Al₆NP₄As in P3m1, 8 GPa by HSE => (V − V0)/V0 -7.035 %
Na₃InCl₆ in R3, 2 GPa by HSE => (V − V0)/V0 -7.099 %
Pb₂Mg₂SSe₃ in P4mm, 4.5 GPa by HSE => (V − V0)/V0 -7.215 %
C4H8N2O4 in C2/m, at 4 GPa by HSE06+D3 => (V − V0)/V0 -12.14 %
Rb₂ZrI₃Br₃ in R-3m, 2 GPa by HSE => (V − V0)/V0 -13.55 %
HfWTi₃C₅ in R3m, 2 GPa by r²SCAN => (V − V0)/V0 -0.703 %
SiGe7 in P-4m2, at 6 GPa by r²SCAN => (V − V0)/V0 -6.594 %
Co2Ga2Se5 in P-3m1, at 3 GPa by rVV10 => (V − V0)/V0 -5.174 %
Na2IrF6 in P-31m, at 7.5 GPa by r²SCAN (remark: doubtful: the run may have ended in a false, metastable or unconverged electronic or spin state) => (V − V0)/V0 -11.12 %
CrGeAl₂ in I4/mmm, 5 GPa by GGA-PBEsol => (V − V0)/V0 -4.147 %
Ti₄ZnRh in P4/nmm, 8 GPa by r²SCAN => (V − V0)/V0 -4.873 %
MnAu9Cu2 in P4/mmm, at 5 GPa by r²SCAN => (V − V0)/V0 -3.016 %
ZnS in P6₃mc, 2.5 GPa by r²SCAN => (V − V0)/V0 -2.978 %
Y₂ScNi₉ in R-3m, 3 GPa by GGA-PBEsol => (V − V0)/V0 -1.868 %
Zr₃O in P6₃22, 20 GPa by r²SCAN => (V − V0)/V0 -10.84 %
Mg₂Hg₃ZnS₆ in P3m1, 0.5 GPa by HSE => (V − V0)/V0 -0.808 %
Sr3PbSn2O9 in P-3m1, at 8 GPa by HSE => (V − V0)/V0 -4.526 %
Nb₅CN₄ in R-3m, 3 GPa by r²SCAN => (V − V0)/V0 -0.937 %
NaH6PO6 in P212121, at 5 GPa by r²SCAN => (V − V0)/V0 -13.67 %
CClN in I4mm, 3 GPa by HSE06+D3 => (V − V0)/V0 -22.96 %
C₃H₁₂GaN in R3m, 6 GPa by HSE06+D3 => (V − V0)/V0 -24.06 %
HfZr₂Ti₂O₁₀ in R3m, 5 GPa by r²SCAN => (V − V0)/V0 -1.808 %
Hf₂V₃Co in R-3m, 15 GPa by r²SCAN => (V − V0)/V0 -7.173 %
Gd₂MoO₆ in I-42m, 4 GPa by GGA-PBEsol => (V − V0)/V0 -2.921 %